First-principles data

[r²SCAN] LaPdIn4 in Cmcm, (112) surface, ending in In over Pd: work function = 3.98 eV
[HSE] platinum disulfide in R3̄m, Pt self-interstitial: transition level above valence band (+1/0) = 0.33 eV, transition level below conduction band (+1/0) = 1.43 eV, transition level above valence band (0/-1) = 0.99 eV, transition level below conduction band (0/-1) = 0.77 eV, transition level above valence band (-1/-2) = 1.56 eV, transition level below conduction band (-1/-2) = 0.20 eV
[r²SCAN] Sc₃PN in Cmcm, (001) surface plane, top layer half a plane of ScP, then Sc: surface energy = 1.56 J/m²
[r²SCAN+U+rVV10] C₆H₁₂N₂NiO₆ in P2₁, (001) surface plane, top layer H, then OH₂ (out of CONH₃), C (out of CH), COH, H (out of CH), CNH (out of CONH₃) and O: surface energy = 0.21 J/m²
[r²SCAN] θ-alumina in C2/m, complex formed by Ga replacing Al and F replacing O: transition level above valence band (+1/-1) = 4.35 eV
[r²SCAN+rVV10] AsTeSe₄ in C2/m, (100) surface plane, top layer 2 Se, then AsTe: work function = 5.55 eV
[r²SCAN] RhTe in P63/mmc, (10-11) surface, ending in half a plane of Rh over Te: outer atoms move out from slab middle (Rh) = -2.23 Å
[r²SCAN] Cu₆Sn₅ in C2/c, (510) surface plane, top layer CuSn₃, then 2 Sn: work function = 4.53 eV